amorphous HfO₂ film surface with an areal OH density of 6.7/nm², full inhibitor layer of 1,2-ethanedithiol (bound by ethanedithiol + OH* → C2H5S2* + H2O), 1.19 nm² surface unit cell, packing density 3.3 molecules/nm² by r2SCAN+rVV10 (remark: one patch of a glass that a learned potential made; some protons have moved; the full layer is unfavourable at 200 °C and 100 Pa) → mean length of the S-Hf bonds to the surface 2.66 Å, mean Bader charge of a molecule's largest adsorbed fragment -0.76 e, change in the cell's dipole moment from the uninhibited surface (positive if its positive end points outward) -0.14 e Å
Pca2₁ ZrO₂ with 12.5% Sn on the cation sites, zero stress, single Zr₂₈Sn₄O₆₄ SQS, single domain, axis 1 ∥ long axis, axis 3 ∥ P (fluorite reference) by LDA (remark: not checked against measurements) → elastic constant C44 86 GPa, elastic constant C55 83 GPa, elastic constant C66 124 GPa
the gas-phase ion-pair formation e⁻ + SnH2(OMe)2 → SnH2(OMe)⁻ + OCH3⁺ (rearranged) + e⁻ by B2GP-PLYP-D3(BJ)//ωB97X-D3(BJ) (remark: not checked against measurements) → thermochemical threshold energy at 0 K 8.39 eV
Si, vanadium interstitial, charge 0, spin 5/2, about Td symmetry, nucleus: Si with 4 Si at 2.36 Å, 6.09 Å from the atom with the most spin, mean of 24 alike by PBEsol on HSE06 geometries (remark: the ground state is unsure; the isotropic part lacks core polarization) → isotropic ²⁹Si hyperfine coupling a -3.27 MHz, axial ²⁹Si hyperfine coupling b (A∥ = a + 2b) -0.16 MHz
organosilicate glass (SiCOH) with one methyl group to each Si (modelled as Si22C22O33H66), reaction Si-CH3 + H2 → Si-H + CH4 of one molecule with one Si-CH3 bond, at one 1.85 Å bond picked for a low transition state, with the attacked Si bonded to 2 O and 2 C, and the leaving C to 3 H and 1 Si at angles of 111°, 111° and 113° to the bond by r2SCAN+rVV10 (remark: this method missed its lab check on reaction energies; the glass is a bond-switching model) → free energy of reaction (each gas at 1 bar, with the by-product removed to the gas, 25 °C) 0.06 eV, free energy of reaction (each gas at 1 bar, with the by-product removed to the gas, 400 °C) 0.02 eV, free energy of reaction (each gas at 1 bar, with the by-product removed to the gas, 900 °C) 0.02 eV
Rh(111) with adsorbed CH₃I by optB88-vdW//rev-vdW-DF2 (remark: the same calculation in rev-vdW-DF2 missed its lab check on binding energies) → harmonic free energy of adsorption at 10 Pa (200 °C) -0.05 eV, harmonic free energy of adsorption at 10 Pa (300 °C) 0.17 eV, harmonic free energy of adsorption at 10 Pa (400 °C) 0.38 eV
tetragonal (P42/nmc) HfO₂ doped with 6.25 at.% Ti (cation basis), -2% biaxial strain relative to the polar phase's (001) plane, lowest-energy orientation for this phase, one Hf₃₀Ti₂O₆₄ SQS cell by r²SCAN (remark: the same calculation in r2SCAN+rVV10 missed its lab check; the tetragonal cell is distorted, and is tetragonal only on average) → mean static permittivity (at fixed strain) 28.8, static permittivity normal to the film (at fixed strain, with its fourfold axis along the film's normal) 18.4, lowest principal static permittivity (at fixed strain) 18.4, middle principal static permittivity (at fixed strain) 30.1, highest principal static permittivity (at fixed strain) 37.8
the reaction CCN* → C2* + N* on Al/Sc-terminated Al3Sc(111) by RPBE//rev-vdW-DF2 (remark: not checked against measurements; the surface itself rearranges) → reaction energy (each species adsorbed separately) -0.10 eV